DFT results

## YRu2Zn3 (space group P6/mmm)
DFT (PBEsol) results
bulk modulus K: 141 GPa

## Ag₄Lu (space group I4/m, no. 87)
optB88-vdW results
remark: doubtful: it includes the strain energy of another functional's geometry
enthalpy of formation: -0.2 eV atom⁻¹

## N₃PZn₂ (space group Cmc2₁, no. 36), +2.4% axial strain in the [100] direction
DFT (PBEsol) results
mean atomic volume: 11 Å^3/atom

## Mg3Y3RhCuZn (space group P-62m)
DFT (PBEsol) results
mean atomic volume: 21 Å^3/atom

## B₂Re (space group P6₃/mmc, no. 194)
MS-PBEl results
density of states N(E) averaged over approximately EF ± 0.4 eV: 0.364 states/eV per atom

## Ce₂Fe₃Ge₉La (space group Fmm2, no. 42)
DFT (PBEsol) results
mean atomic volume: 18 Å^3/atom

## MgZn5Se2Te4 (space group P3m1), +2.4% biaxial strain in the (0001) plane
hybrid DFT (HSE06) results
mean atomic volume: 29 Å^3/atom

## Co₈Fe₃Ir₃ (space group Cmmm, no. 65), -1.5% axial strain in the [010] direction
DFT (r2SCAN) results
remark: doubtful
elastic strain energy: 1.200 meV per atom
uniaxial stress (tension positive): -2.074 GPa

## BaPdO3 (space group P63/mmc)
DFT (PBEsol) results
enthalpy of formation: -1.5 eV atom⁻¹

## BiO₂Y₂ (space group I4/mmm, no. 139), pressurized to 7.5 GPa
DFT (r2SCAN) results
relative change in volume ΔV/V0: -8.085 %

## CoNi₃Se₄ (space group P4̄3m, no. 215), under biaxial strain of -1.5% in the (110) plane
DFT (PBEsol) results
total magnetic moment per atom: 0.2 μB/atom

## Nb2CrSi6 (space group C222)
DFT (r2SCAN) results
mean atomic volume: 14 Å^3/atom

## AgTi₇ (space group Fm3̄m, no. 225)
DFT (r2SCAN) results
mean atomic volume: 17 Å^3/atom

## C₃Hf₂W₂ (space group C2/m, no. 12)
MACE-MPA-0 (machine-learned potential) results
shear modulus (VRH average): 107.8 GPa
VRH Young's modulus: 278.6 GPa
νH: 0.292
polycrystalline longitudinal sound velocity: 5.115 km s⁻¹
polycrystalline transverse sound velocity: 2.771 km s⁻¹
Debye characteristic temperature from elastic data: 392.9 K

## InMg₂Y₃ (space group P3̄m1, no. 164)
DFT (PBEsol) results
bulk modulus K: 52 GPa

## MnPt₇ (space group I4/mmm, no. 139), ε = +1.5% along [110], all other strain components zero
N12 results
total magnetic moment per atom: 0.6 μB/atom

## Se₅Sn₃TeZn₃ (space group P3m1, no. 156)
TASK results
effective mass of electrons: 0.85 m₀

## CuNiSe₄Sn (space group Imma, no. 74)
DFT (r2SCAN) results
density of states N(E) averaged over approximately EF ± 0.4 eV: 0.399 states/eV per atom

## ordered Sr₀.₇₅Ca₀.₂₅Se (space group Pm3̄m, no. 221), [110]–[001] shear strain: +3.38%
DFT (PBEsol) results
average distance from each atom to its closest neighbor: 3.066 angstrom
shortest center-to-vertex distance in the Sr coordination polyhedron: 3.066 angstrom
longest Sr–neighbour distance in the first coordination sphere: 3.067 angstrom

## Sn₂Te₆Ti (space group C2/m, no. 12)
rev-vdW-DF2 results
mean atomic volume: 30 Å^3/atom

## K2PdF3Cl (space group Amm2)
DFT-LDA results
calculated direct gap Eg,dir: 1.358 eV

## MnCoPd2Cu8 (space group I4mm)
DFT (r2SCAN) results
mean atomic volume: 12 Å^3/atom

## AuBa (space group Pm3̄m, no. 221)
PET-MAD-S 1.6 (machine-learned potential) results
bulk modulus K: 42 GPa

## CaHfSe₃ (space group Amm2, no. 38)
hybrid DFT (HSE06) results
mean atomic volume: 28 Å^3/atom

## CaCdHP (space group P6₃mc, no. 186)
DFT (r2SCAN) results
effective mass of electrons: 0.46 m₀

## CoNi₄Si₃Y₂ (space group P4̄m2, no. 115), +2% axial strain in the [100] direction
DFT (r2SCAN) results
density of states N(E) averaged over approximately EF ± 0.2 eV: 0.639 states/eV per atom
spin polarization near the Fermi level: -11.17 %
maximum spin magnetic moment on a single atom: 1.943 μ_B
elastic strain energy: 3.473 meV per atom
uniaxial stress (tension positive): 3.806 GPa

## OZn (space group I4/m, no. 87)
hybrid DFT (HSE06) results
calculated bandgap energy: 2.8 eV
expt.: OZn (P63mc): band gap 3.37 eV (300 K)

## Cl₂FSn (space group I4/mmm, no. 139), pressurized to 2 GPa
hybrid DFT (HSE06) results
relative change in volume ΔV/V0: -4.885 %

## F₅K₂NaOTi (space group I4mm, no. 107)
DFT (PBEsol) results
calculated bandgap energy: 4.1 eV

## Ag₂AuPd₄ (space group Immm, no. 71)
DFT (PBEsol) results
density of states N(E) averaged over approximately EF ± 0.2 eV: 0.902 states/eV per atom

## O₄PtSe (space group Cmcm, no. 63), pressurized to 2.5 GPa
TASK results
calculated bandgap energy: 0.6 eV

## Al₅Co (space group P6̄2m, no. 189)
PBEsol+SOC results
density of states N(E) averaged over approximately EF ± 0.2 eV: 0.673 states/eV per atom